r2SCAN gives the Sc-Ni-Sn compound ScNiSn [Pnma] a Sn 5p PDOS per atom integrated over occupied states of 3.3 and an occupied Sn 5p band centre relative to E_F of -3.01 eV.

r2SCAN gives the Hf-Zr-Sn compound Hf2ZrSn [Cmcm] a bulk modulus B of 107 GPa.

r2SCAN gives the Ca-La-Pt compound CaLa5Pt6 [Immm] a DOS(E_F) (with SOC) of 0.54 per eV per atom and a SOC-corrected cohesive energy of 5.45 eV atom⁻¹.

r2SCAN + SOC predicts that sodium lithium lanthanum chloride (NaLi2LaCl6) [R3] has a spin-orbit-induced spin splitting in the valence band of 10 meV, a spin-splitting coefficient α_VB of 0.10 eV Å and a CB spin splitting of 10 meV.